According to r2SCAN+rVV10, Im-3m Li(110) on Pmmn Cu3Al(001), fit 4 has a work of separation of 1.97 J/m², a shortest distance across of 2.37 Å and a contact potential of -1.61 eV.

According to r2SCAN+rVV10, TaIrTe4 (001) [Pmn2_1] covered by Ti (0001) [P6_3/mmc] has a work of separation of 1.85 J/m², a shortest distance across of 2.60 Å and a contact potential of 0.123 eV.

According to r2SCAN+rVV10, WSe2 (0001) [P6_3/mmc] covered by RbNdSe2 (0001) [R-3m] has a work of separation of 0.212 J/m², a shortest distance across of 3.46 Å and an interface dipole of -1.78 eV.

According to r2SCAN+rVV10 with HSE06 band edges, InSe (0001) [P6_3/mmc] on a MoS2 (0001) [P6_3/mmc] substrate has a valence offset (film less substrate) of 0.0194 eV and a conduction offset (film less substrate) of -0.305 eV.

At the r2SCAN+rVV10 level, I4/mmm Ba2SnO4(001) on F-43m InP(100) shows a work of separation of 0.942 J/m², a shortest distance across of 2.17 Å and an interface dipole of -2.20 eV.

At the HSE06 with spin–orbit coupling level, the junction between MgSe and InP, (110) orientation, at the in-plane lattice constant of InP shows a hole barrier from the first layer into the second of -1.38 eV, a calculated first layer's gap of 3.53 eV and a calculated second layer's gap of 1.38 eV.

At the r2SCAN+rVV10 level, TaRu (110) [P4/mmm] covered by Na (110) [Im-3m], fit 4 shows a work of separation of 1.44 J/m², a shortest distance across of 2.88 Å and a contact potential of -1.83 eV.

At the DFT-r2SCAN level, Rh3 Si2 Y1 [Imma, No. 74] shows a volume of 15.7 Å³/atom.

According to r2SCAN+rVV10, RbNdO2 (0001) [R-3m] covered by MoTe2 (001) [P2_1/m] (remark: this method failed a lab check: work of separation) has a work of separation of 0.415 J/m².

At the DFT-r2SCAN level, Cr deposited on InP (001) shows an interface energy of 0.913 J/m².

According to r2SCAN+rVV10, CuInS2 (101) [I-42d] covered by NaHoS2 (0001) [R-3m] has a work of separation of 0.270 J/m², a shortest distance across of 2.79 Å and an interface dipole of -1.33 eV.

At the r2SCAN+rVV10 level, Mg2V2O7 (001) [P-1] covered by SrAg5 (10-10) [P6/mmm] shows a shortest distance across of 2.33 Å and an interface dipole of -1.24 eV.

At the r2SCAN with hybrid band edges level, amorphous Ge0.5Nb0.5O1.37N0.59 on 4H-SiC (remark: a learned potential made the glass; this method failed a lab check: barrier for electrons) shows an electron barrier of -0.225 eV.

According to DFT-r2SCAN, Ti3Hf on amorphous Al2O3 (remark: a learned potential made the glass) has a work function of the parted electrode of 3.56 eV and a unrelaxed work of separation of 3.96 J/m².

According to r2SCAN+rVV10 with HSE06 band edges, Na3OCl (100) [Pm-3m] on a SrSe (100) [Fm-3m] substrate has a valence offset (film less substrate) of -0.926 eV and a conduction offset (film less substrate) of -0.205 eV.

At the r2SCAN+rVV10 level, BN (0001) [P6_3/mmc] covered by PtSe2 (0001) [P-3m1] shows a shortest distance across of 3.44 Å and an interface dipole of 0.285 eV.

According to r2SCAN+rVV10, Fm-3m ZrN(100) on P63/mmc V2AlC(0001) has a work of separation of 2.80 J/m², a shortest distance across of 2.07 Å and a contact potential of -2.68 eV.

At the r2SCAN+rVV10 with HSE06 band edges level, I4/mcm SrS2(100) on P4mm BaTiO3(100), fit 2 shows a valence offset (film less substrate) of 3.07 eV and a conduction offset (film less substrate) of 2.16 eV.

According to DFT-r2SCAN, As1 Cu1 Si1 Zr1 [P4/nmm, No. 129] has a net moment of 0.00 μB/atom.

At the r2SCAN with HSE06 band edges level, Mo deposited on CdSe (10-10) (remark: this method failed a lab check: a barrier's change between two contacts on one III–V crystal; this method failed a lab check: a barrier's change between two nitrides or other such compounds on Si or Ge) shows an electron barrier of -0.426 eV and a hole barrier of 1.84 eV.

According to r2SCAN+rVV10 with HSE06 band edges, AlInN2 (100) [Pmc2_1] [wurtzite (11-20)] on a SrF2 (110) [Fm-3m] substrate has a valence offset (film less substrate) of 4.43 eV and a conduction offset (film less substrate) of -2.13 eV.

At the r2SCAN with hybrid band edges level, La0.9Ca0.1O1.45/4H-SiC (remark: a learned potential made the glass) shows a hole barrier of 1.89 eV.

According to r2SCAN+rVV10 with HSE06 band edges, Cmcm HfGe2(021) on R-3m NaTmS2(10-14) (remark: this method failed a lab check: a barrier's change between two metals on one substrate; 4f levels left out) has an electron barrier of 1.38 eV and a hole barrier of 1.79 eV.

At the r2SCAN+rVV10 level, ThCu2P2 (0001) [P-3m1] covered by ErMg (111) [Pm-3m] shows a shortest distance across of 2.62 Å and an interface dipole of -1.50 eV.